Computed values

Q: What does r²SCAN-D4/SMD//B3LYP-D4 with no outer waters give for the aqueous conversion of [Sn(C6H5O7)(H2O)]⁻ (distorted seesaw, singlet, ligand bound by 1 alcohol O and 2 carboxyl O, protonated at carboxyl O) to [Sn(C6H5O7)]⁻ (trigonal pyramidal, singlet, ligand bound by 1 alcohol O and 2 carboxyl O, protonated at carboxyl O) (balanced by liquid water; ligand, in any protonation state: citrate) (remark: not checked against measurements)?
A: The change in standard Gibbs free energy at 25 °C is -7.8 kJ mol⁻¹.

Q: What does rev-vdW-DF2//r²SCAN+rVV10 give for the etch step (*O)SiF3 + PF5(g) → *OPF4 + SiF4(g) (PF5 breaking the last Si-O back bond; once the site has reacted with 1 HF) on (0001)-oriented α-quartz (SiO<sub>2</sub>) with 9.7 × 10¹⁴ geminal surface hydroxyls per cm² (in-plane cell area of 1.44 nm²) (remark: r2SCAN+rVV10 missed its lab check on barriers; the saddle covers only part of the step)?
A: The E<sub>a</sub> (from the adsorbed state) is 3.09 eV and the saddle-point energy relative to the separated-reactant asymptote is 2.90 eV.